Calculated properties

Task: estimate the r2SCAN+rVV10//rev-vdW-DF2 result for the reaction Pt(CH3)3Cp(g) + 1/2 Si2H6(g) → PtSi(s) + CpH(g) + 3/2 C2H4(g) + 5/2 H2(g) (remark: this method missed its lab check, putting depositions too far uphill).
Answer: reaction energy without zero-point or thermal corrections -1.19 eV, ΔG at 200 °C with each gas at 1 bar -3.49 eV, ΔG at 300 °C with each gas at 1 bar -3.90 eV and ΔG at 400 °C with each gas at 1 bar -4.31 eV

Task: estimate the rev-vdW-DF2 result for the reaction NbH3Cp2(g) + Si2Cl6(g) + 5/2 H2(g) → NbSi2(s) + 2 CpH(g) + 6 HCl(g) (remark: this method missed its lab check, putting depositions too far uphill).
Answer: reaction energy without zero-point or thermal corrections 3.91 eV, ΔG at 200 °C with each gas at 1 bar 1.38 eV, ΔG at 300 °C with each gas at 1 bar 0.85 eV and ΔG at 400 °C with each gas at 1 bar 0.32 eV

Task: estimate the rev-vdW-DF2 result for the reaction Ru(acac)3(g) + 9/2 N2H4(g) → Ru(s) + 9 HCN(g) + 6 CO(g) + 15 H2(g) (acac: acetylacetonate) (remark: this method missed its lab check, putting depositions too far uphill).
Answer: reaction energy without zero-point or thermal corrections 19.81 eV, ΔG at 200 °C with each gas at 1 bar -1.02 eV, ΔG at 300 °C with each gas at 1 bar -4.47 eV and ΔG at 400 °C with each gas at 1 bar -7.95 eV

Q: What does rev-vdW-DF2 give for the reaction 2 Ru(acac)3(g) + 15 H2(g) + 3 SiH4(g) → Ru2Si3(s) + 15 C2H4(g) + 12 H2O(g) (acac: acetylacetonate) (remark: this method missed its lab check, putting depositions too far uphill)?
A: The reaction energy without zero-point or thermal corrections is -2.41 eV, the ΔG at 200 °C with each gas at 1 bar is -7.42 eV, the ΔG at 300 °C with each gas at 1 bar is -8.94 eV and the ΔG at 400 °C with each gas at 1 bar is -10.38 eV.

Task: estimate the r2SCAN+rVV10//rev-vdW-DF2 result for the reaction Ni(CH2CHCH2)2(g) + H2(g) → Ni(s) + 2 CH3CHCH2(g) (remark: this method missed its lab check, putting depositions too far uphill).
Answer: reaction energy without zero-point or thermal corrections -1.73 eV, ΔG at 200 °C with each gas at 1 bar -1.80 eV, ΔG at 300 °C with each gas at 1 bar -1.85 eV and ΔG at 400 °C with each gas at 1 bar -1.90 eV

Q: What does rev-vdW-DF2 give for the reaction TiBr4(g) + 7/3 Al(CH3)3(g) + 7/2 H2(g) → TiAl(s) + 4/3 AlBr3(g) + 7 CH4(g) (remark: this method missed its lab check, putting depositions too far uphill)?
A: The reaction energy without zero-point or thermal corrections is -4.62 eV, the ΔG at 200 °C with each gas at 1 bar is -4.30 eV, the ΔG at 300 °C with each gas at 1 bar is -4.35 eV and the ΔG at 400 °C with each gas at 1 bar is -4.38 eV.

Q: What does optB88-vdW//rev-vdW-DF2 give for the reaction 3 CuAl2(s) + Al(CH3)3(g) → Al4C3(s) + 3 CuAl(s) + 9/2 H2(g) (remark: this method missed its lab check, putting depositions too far uphill)?
A: The reaction energy without zero-point or thermal corrections is -0.52 eV, the ΔG at 200 °C with each gas at 1 bar is -2.57 eV, the ΔG at 300 °C with each gas at 1 bar is -2.83 eV and the ΔG at 400 °C with each gas at 1 bar is -3.10 eV.

Task: estimate the r2SCAN+rVV10//rev-vdW-DF2 result for the reaction Rh(C2H4)2(acac)(g) + 9/2 CH3CH(CH3)OH(g) → Rh(s) + Hacac(g) + 9/2 CH3C(CH3)O(g) + 4 CH4(g) (Hacac: acetylacetone (enol), acac: acetylacetonate) (remark: this method missed its lab check, putting depositions too far uphill).
Answer: reaction energy without zero-point or thermal corrections -1.26 eV, ΔG at 200 °C with each gas at 1 bar -4.89 eV, ΔG at 300 °C with each gas at 1 bar -5.54 eV and ΔG at 400 °C with each gas at 1 bar -6.18 eV

Q: What does rev-vdW-DF2 give for the reaction Al(CH3CH(CH2)CH3)3(g) + Rh(CH2CHCH2)(CO)2(g) → RhAl(s) + 3 CH3C(CH2)CH3(g) + 1/2 CH3CHCH2(g) + 1/2 CH2CCH2(g) + 2 CO(g) + 3/2 H2(g) (remark: this method missed its lab check, putting depositions too far uphill)?
A: The reaction energy without zero-point or thermal corrections is 1.53 eV, the ΔG at 200 °C with each gas at 1 bar is -2.80 eV, the ΔG at 300 °C with each gas at 1 bar is -3.58 eV and the ΔG at 400 °C with each gas at 1 bar is -4.36 eV.

Q: What does RPBE//rev-vdW-DF2 give for the reaction Co(EtCp)2(g) + 2 SiH4(g) → CoSi2(s) + 2 cyclo[C(CHCH3)CHCHCHCH](g) + 5 H2(g) (remark: this method missed its lab check, putting depositions too far uphill)?
A: The reaction energy without zero-point or thermal corrections is 0.25 eV, the ΔG at 200 °C with each gas at 1 bar is -2.53 eV, the ΔG at 300 °C with each gas at 1 bar is -3.03 eV and the ΔG at 400 °C with each gas at 1 bar is -3.54 eV.

Q: What does optB88-vdW//rev-vdW-DF2 give for the reaction NiCp(NO)(g) + 7/2 SiH2I2(g) → NiSi2(s) + CpH(g) + 3/2 SiI2(g) + 1/2 N2(g) + H2O(g) + 4 HI(g) (remark: this method missed its lab check, putting depositions too far uphill)?
A: The reaction energy without zero-point or thermal corrections is 1.10 eV, the ΔG at 200 °C with each gas at 1 bar is -1.18 eV, the ΔG at 300 °C with each gas at 1 bar is -1.64 eV and the ΔG at 400 °C with each gas at 1 bar is -2.10 eV.

Task: estimate the rev-vdW-DF2 result for the reaction Ni(CO)4(g) + Al(CH3)3(g) → NiAl(s) + 3/2 C2H6(g) + 4 CO(g) (remark: this method missed its lab check, putting depositions too far uphill).
Answer: reaction energy without zero-point or thermal corrections 0.59 eV, ΔG at 200 °C with each gas at 1 bar -1.39 eV, ΔG at 300 °C with each gas at 1 bar -1.79 eV and ΔG at 400 °C with each gas at 1 bar -2.18 eV

Task: estimate the optB88-vdW//rev-vdW-DF2 result for the deposition of solid Mo from Mo(CH2CHCHCH2)3 vapor and 3/2 equiv of gaseous NH3 with 21/4 C2H4 and 3/2 HCN as gaseous byproducts (remark: this method missed its lab check, putting depositions too far uphill).
Answer: reaction energy without zero-point or thermal corrections 3.02 eV, ΔG at 200 °C with each gas at 1 bar -0.95 eV, ΔG at 300 °C with each gas at 1 bar -1.69 eV and ΔG at 400 °C with each gas at 1 bar -2.43 eV

Task: estimate the r2SCAN+rVV10//rev-vdW-DF2 result for the reaction Ta(CH3O)5(g) + 2 SiH3N(CH3)2(g) → TaSi2(s) + 2 CH3NCH2(g) + 5 CO(g) + 23/2 H2(g) (remark: this method missed its lab check, putting depositions too far uphill).
Answer: reaction energy without zero-point or thermal corrections 14.41 eV, ΔG at 200 °C with each gas at 1 bar 2.67 eV, ΔG at 300 °C with each gas at 1 bar 0.71 eV and ΔG at 400 °C with each gas at 1 bar -1.27 eV

Task: estimate the r2SCAN+rVV10//rev-vdW-DF2 result for the reaction Co(acac)2(g) + AlI3(g) → CoAl(s) + 2 CH3CHCH2(g) + 11/3 CO(g) + 3/2 I2(g) + 1/3 CH4(g) + 1/3 H2O(g) (acac: acetylacetonate) (remark: this method missed its lab check, putting depositions too far uphill).
Answer: reaction energy without zero-point or thermal corrections 7.13 eV, ΔG at 200 °C with each gas at 1 bar 2.36 eV, ΔG at 300 °C with each gas at 1 bar 1.45 eV and ΔG at 400 °C with each gas at 1 bar 0.56 eV

Task: estimate the rev-vdW-DF2 result for the reaction 13/3 TiSi2(s) + Ti(CH3CH(CH3)O)4(g) → 2 SiO2(s) + 20/3 SiC(s) + 16/3 TiC(s) + 14 H2(g) (remark: this method missed its lab check, putting depositions too far uphill).
Answer: reaction energy without zero-point or thermal corrections -6.44 eV, ΔG at 200 °C with each gas at 1 bar -15.76 eV, ΔG at 300 °C with each gas at 1 bar -17.06 eV and ΔG at 400 °C with each gas at 1 bar -18.38 eV

Task: estimate the RPBE//rev-vdW-DF2 result for the reaction Ir(MeCp)(chd)(g) + 6 N2H4(g) → Ir(s) + 12 HCN(g) + 27/2 H2(g) (chd: 1,3-cyclohexadiene) (remark: this method missed its lab check, putting depositions too far uphill).
Answer: reaction energy without zero-point or thermal corrections 11.31 eV, ΔG at 200 °C with each gas at 1 bar -4.96 eV, ΔG at 300 °C with each gas at 1 bar -7.57 eV and ΔG at 400 °C with each gas at 1 bar -10.22 eV

Q: What does optB88-vdW//rev-vdW-DF2 give for the reaction Ir(EtCp)(cod)(g) + SiCl4(g) + 9/2 H2(g) → IrSi(s) + cyclo[C(CHCH3)CHCHCHCH](g) + 2 C2H4(g) + C2H2(g) + 2 CH4(g) + 4 HCl(g) (cod: 1,5-cyclooctadiene) (remark: this method missed its lab check, putting depositions too far uphill)?
A: The reaction energy without zero-point or thermal corrections is 3.76 eV, the ΔG at 200 °C with each gas at 1 bar is 0.39 eV, the ΔG at 300 °C with each gas at 1 bar is -0.32 eV and the ΔG at 400 °C with each gas at 1 bar is -1.02 eV.

Task: estimate the r2SCAN+rVV10//rev-vdW-DF2 result for the reaction 3 CoSi2(s) + [CoCl2]2(g) → 5 CoSi(s) + SiCl4(g) (remark: this method missed its lab check, putting depositions too far uphill).
Answer: reaction energy without zero-point or thermal corrections -4.84 eV, ΔG at 200 °C with each gas at 1 bar -4.35 eV, ΔG at 300 °C with each gas at 1 bar -4.26 eV and ΔG at 400 °C with each gas at 1 bar -4.16 eV

Task: estimate the optB88-vdW//rev-vdW-DF2 result for the reaction Ni(dmap)2(g) + 1/3 Si3H8(g) → NiSi(s) + 2 CH3N(CH3)CH2C(CH3)O(g) + 7/3 H2(g) (dmap: 1-dimethylamino-2-propoxide) (remark: this method missed its lab check, putting depositions too far uphill).
Answer: reaction energy without zero-point or thermal corrections 0.03 eV, ΔG at 200 °C with each gas at 1 bar -2.69 eV, ΔG at 300 °C with each gas at 1 bar -3.18 eV and ΔG at 400 °C with each gas at 1 bar -3.66 eV

Q: What does rev-vdW-DF2 give for the reaction Ti(CH3CH(CH3)O)4(g) + 3/2 [AlCl3]2(g) + 5/2 H2(g) → Al3Ti(s) + 4 CH3C(CH3)O(g) + 9 HCl(g) (remark: this method missed its lab check, putting depositions too far uphill)?
A: The reaction energy without zero-point or thermal corrections is 16.52 eV, the ΔG at 200 °C with each gas at 1 bar is 9.93 eV, the ΔG at 300 °C with each gas at 1 bar is 8.70 eV and the ΔG at 400 °C with each gas at 1 bar is 7.49 eV.

Task: estimate the r2SCAN+rVV10//rev-vdW-DF2 result for the reaction 3/2 MoSi2(s) + MoO2Cl2(g) → 1/2 Mo5Si3(s) + SiO2(s) + 1/2 SiCl4(g) (remark: this method missed its lab check, putting depositions too far uphill).
Answer: reaction energy without zero-point or thermal corrections -4.87 eV, ΔG at 200 °C with each gas at 1 bar -4.19 eV, ΔG at 300 °C with each gas at 1 bar -4.06 eV and ΔG at 400 °C with each gas at 1 bar -3.94 eV

Q: What does rev-vdW-DF2 give for the reaction [CuCl]4(g) → 4 CuCl(s) (remark: this method missed its lab check, putting depositions too far uphill)?
A: The reaction energy without zero-point or thermal corrections is -1.08 eV, the ΔG at 200 °C with each gas at 1 bar is -0.29 eV, the ΔG at 300 °C with each gas at 1 bar is -0.14 eV and the ΔG at 400 °C with each gas at 1 bar is 0.01 eV.

Q: What does RPBE//rev-vdW-DF2 give for the net deposition reaction W(C6H6)2 (g) + 2 SiH3CH3 (g) -> WSi2 (s) + 7 C2H2 (g) + 5 H2 (g) (remark: this method missed its lab check, putting depositions too far uphill)?
A: The reaction energy without zero-point or thermal corrections is 13.28 eV, the ΔG at 200 °C with each gas at 1 bar is 5.91 eV, the ΔG at 300 °C with each gas at 1 bar is 4.59 eV and the ΔG at 400 °C with each gas at 1 bar is 3.25 eV.

Task: estimate the rev-vdW-DF2 result for the reaction 3 Ir(acac)3(g) + 7/2 H2(g) + 5 SiH4(g) → Ir3Si5(s) + 9 CH3CHCH2(g) + 9 CH2CO(g) + 9 H2O(g) (acac: acetylacetonate) (remark: this method missed its lab check, putting depositions too far uphill).
Answer: reaction energy without zero-point or thermal corrections 2.59 eV, ΔG at 200 °C with each gas at 1 bar -10.64 eV, ΔG at 300 °C with each gas at 1 bar -13.47 eV and ΔG at 400 °C with each gas at 1 bar -16.25 eV